Computed values

| formula | case | theory | remark | workfunction [eV] |
|---|---|---|---|---|
| Mo2S2SeTe | P substituting for S (site 1 of 2) in a sheet, 1 in 12 | HSE | doubtful: the k-mesh, or the interpolation on it, may be too coarse | 5.2 |